| Formula | System | Functional | Remark | Result |
|---|---|---|---|---|
| hydroxylated α-cristobalite SiO2(101) with 4.9 single silanols per nm² | reaction O-AlCl2* + H2O + H2O → O-AlCl(OH)* + HCl + H2O (co-reactant's ligand exchange; following O-H* + AlCl3 → O-AlCl2* + HCl; the grafted Al is bonded to one O and one OH of the surface), periodic surface cell, 1.63 nm² | r2SCAN+rVV10 | not checked against measurements | E_ads of both co-adsorbed molecules before reaction (negative if bound) -1.65 eV; reaction energy ΔE, separated reactants → separated products 0.12 eV; energy of the adsorbed products relative to the separated reactants, before desorption -0.74 eV; total desorption energy for the two gaseous byproducts 0.86 eV |
| half-OH, half-H terminated Si(100)-(2×1) surface (one of each per dimer, every OH on the same side of the row) | etch step (*Si)2(*SiH)Si(OH) + HF(g) + H2O(g) → (*Si)2(*SiH)SiF + H2O(g) + H2O(g) (HF replacing OH, with H2O as the proton's relay), 1.18 nm^2 surface supercell | RPBE//r2SCAN+rVV10 | not checked against measurements | pre-reaction coadsorption energy of both molecules, negative when bound -0.72 eV; overall reaction energy, separated reactants to separated products -0.39 eV; ΔE from separated reactants to adsorbed products, prior to desorption -0.49 eV; ΔE_des for both gaseous products 0.10 eV |